DFT results

Calculations on ordered Nb$_{0.5}$Ta$_{0.5}$SSe in P3m1 (-1.5% (0001) biaxial strain) with PBE+D3(BJ) yield a unit cell dimension a of 3.312 Å, a lattice parameter c of 12.33 Å, a calculated density of 7.032 g/cm^3, an average nearest-neighbour interatomic distance of 2.495 Å, a shortest S nearest-neighbour distance of 2.444 Å and a longest center-to-vertex distance in the S coordination polyhedron of 2.451 Å.
Calculations on SrTaNb2O6 in Amm2 (+0.8% uniaxial strain along [001]) with DFT (LDA) yield a unit cell dimension a of 2.894 Å, a lattice parameter b of 11.61 Å, a lattice parameter c of 7.352 Å, a calculated density of 7.402 g/cm^3, an average nearest-neighbour interatomic distance of 2.029 Å and a shortest Nb nearest-neighbour distance of 1.914 Å.